Computed values

According to DFT (LDA), a (010)-oriented surface of orthorhombic Ga<sub>2</sub>In<sub>3</sub>PSb<sub>4</sub> in Imm2 (8.8 Å film) has an ionization potential of 4.55 eV.

According to DFT-r2SCAN, monoclinic As<sub>4</sub>Ga<sub>2</sub>In<sub>3</sub>P in Cm has a CBM effective mass of 0.03 mₑ.

According to DFT-r2SCAN, a sheet of NbTeSeI2 in C2/m (2 layers) has a conduction band minimum below the vacuum level of 3.93 eV.

At the DFT-PBEsol level, Y6Mg3ZnGa2 in Cm shows a mean atomic volume of 23.9 Å3/atom.

According to SevenNet-l3i5 (machine-learned potential), rhombohedral Pt<sub>3</sub>Zn<sub>2</sub> in R-3m has a bulk modulus B of 171 GPa.

At the DFT-HSE06 level, a (100) film of Ni2InSn2 (about 9 Å thick ({100} on the underlying tetragonal axes), with Bi for the outermost Sn) (remark: doubtful) shows a N(E) within ~0.2 eV of E<sub>F</sub> of 0.382 states/eV per atom.

At the MACE-MPA-0 (machine-learned potential) level, a neutral O interstitial in Cs2LaLuS4 in P-3m1 (32-atom cell, from the pure elements) shows a defect formation enthalpy ΔH<sub>f</sub> of -1.06 eV.

According to SCAN+rVV10, a (001)-oriented surface of monoclinic Br<sub>4</sub>Cl<sub>2</sub>ReTl<sub>2</sub> in C2/m (11.8 Å film) (remark: not the ground state) has a largest atomic spin magnetic moment of 2.398 μB.

At the DFT-PBEsol level, a (110)-oriented surface of tetragonal FeNbRu<sub>2</sub> in P4/mmm (8.8 Å film) shows a work function of 4.73 eV.

At the HISS level, Ga<sub>In</sub> in cubic InPt<sub>7</sub> in Fm-3m (1 in 8) shows a N(E) within ~0.4 eV of E<sub>F</sub> of 0.853 states/eV per atom.

According to DFT-HSE06, V<sub>Co</sub><sup>×</sup> (next to 2 Al, 8 Co and 2 Ni) in monoclinic Al<sub>5</sub>Co<sub>5</sub>Ni<sub>2</sub> in C2 (36-atom cell, from the pure elements) (remark: doubtful: it includes the strain energy of another functional's geometry) has a defect formation enthalpy ΔH<sub>f</sub> of 0.71 eV.

According to HSE06+D3, trigonal InSiTe<sub>3</sub> in P-31m has a CBM effective mass of 0.29 mₑ.

At the rVV10 level, monoclinic ordered GaSe<sub>0.25</sub>S<sub>0.75</sub> in C2/m shows a lowest q = 0 optical phonon frequency ν<sub>opt</sub> (minus sign if imaginary) of 49.68 1/cm.

At the MACE-MPA-0 (machine-learned potential) level, Co<sub>Ag</sub> in trigonal AgCdLaP<sub>2</sub> in P3m1 (1 in 9) shows a substitution energy E<sub>sub</sub> of 0.38 eV.

At the DFT-r2SCAN level, a (110)-oriented surface of tetragonal Al<sub>5</sub>NiPd<sub>4</sub> in P4/mmm (4.2 Å film) shows a surface energy per unit area of 1.44 J m⁻².

At the DFT (LDA) level, triclinic AlAsGa<sub>2</sub>P<sub>2</sub> in P1 shows a calculated max. energy gap near E<sub>F</sub> of 1.271 eV and a calculated highest occupied to lowest unoccupied eigenvalue gap of 1.271 eV.

According to DFT-r2SCAN, hexagonal AsAuSr in P-6m2 has a N(E) within ~0.4 eV of E<sub>F</sub> of 0.193 states/eV per atom.

According to DFT-PBEsol, tetragonal Co<sub>4</sub>Ir in I4/mmm has a C13 of 187.8 GPa, a C33 of 305.5 GPa, a C44 of 187.6 GPa, a largest atomic spin magnetic moment of 1.692 μB, a Voigt-Reuss-Hill Poisson ratio ν<sub>VRH</sub> of 0.266 and a polycrystalline P-wave velocity of 5.783 km/s.

According to DFT-r2SCAN, triclinic Ge<sub>2</sub>S<sub>3</sub>Sb in P-1 has a N(E) within ~0.4 eV of E<sub>F</sub> of 0.185 states/eV per atom.

According to rVV10, As<sub>S</sub> (next to 1 Nb and 2 Ta) in orthorhombic Nb<sub>2</sub>S<sub>8</sub>TaW in Pmm2 (1 in 16) has a substitution energy E<sub>sub</sub> of 2.34 eV.

According to DFT-r2SCAN, O substituting for N (next to 6 Mo) in TiMo3N4 in P63/mmc (1 in 16) has a substitution energy E<sub>sub</sub> of -1.33 eV.

At the DFT-r2SCAN level, triclinic Al<sub>12</sub>CoNi in P-1 shows a theoretical density of 3.475 g/cm^3, an average nearest-neighbor distance of 2.531 Å, a unit-cell parameter a of 5.342 Å, a unit-cell edge length b of 5.450 Å, a lattice constant c of 8.161 Å and an average distance from Ni to its 10 nearest neighbors of 2.515 Å.

According to DD-RSH-CAM, Se<sub>Ag</sub> in orthorhombic AgCNS in Pnnm (1 in 8) (remark: doubtful: the result may have an error that comes from the set-up or the analysis) has a largest atomic spin magnetic moment of 0.223 μB.

At the DFT (LDA) level, Cl<sub>O</sub> (next to 1 Nb) in orthorhombic FNbO<sub>4</sub>Zr in P222<sub>1</sub> (1 in 16) (remark: doubtful) shows a total magnetic moment per cell of 0.178 μB and a largest atomic spin magnetic moment of 0.058 μB.

According to DFT-r2SCAN, Bi substituting for Ti in MoSi2-type Ti2Pd in I4/mmm (25% Bi) has a unit-cell parameter a of 2.967 Å, a lattice constant c of 11.78 Å, a mean dopant-site bond length (CN = 14) of 3.072 Å and a ΔV<sub>atom</sub>/V<sub>atom</sub> of 8.516 %.

According to DFT-PBEsol, a (10-10)-oriented surface of hexagonal Pd<sub>6</sub>SnTe<sub>2</sub> in P-62m (12.9 Å film) has a calculated energy gap of 0.00 eV.

At the DFT-r2SCAN level, monoclinic GeSe<sub>6</sub>Sn<sub>5</sub> in C2/m shows a formation energy of -0.36 eV atom⁻¹.

According to BEEF-vdW, the (100) surface of CaCo2P2 in P4/nmm (3.8 Å film) has a N(E) within ~0.2 eV of E<sub>F</sub> of 0.768 states/eV per atom, a spin polarization ratio near the Fermi energy of -38.50 % and a largest atomic spin magnetic moment of 1.038 μB.

At the HSE12s level, triclinic NbTa<sub>4</sub>Ti<sub>2</sub> in P-1 shows a calculated energy gap of 0.00 eV.

At the DFT-HSE06 level, V<sub>Si</sub><sup>×</sup> (site 7 of 8) in trigonal GeSi<sub>4</sub>Sn in P3m1 (36-atom cell, from the pure elements) (remark: doubtful: it includes the strain energy of another functional's geometry) shows a defect formation enthalpy ΔH<sub>f</sub> of 1.59 eV.

According to DFT-r2SCAN, a (010)-oriented surface of orthorhombic GaIn<sub>2</sub>P<sub>2</sub>Sb in Imm2 (12.5 Å film) has an ionization potential of 4.78 eV.

According to BEEF-vdW, a (10-10)-oriented surface of rhombohedral SiTi<sub>5</sub> in R32 (5.7 Å film) (remark: doubtful: it includes the strain energy of another functional's geometry) has a surface energy per unit area of 2.11 J m⁻².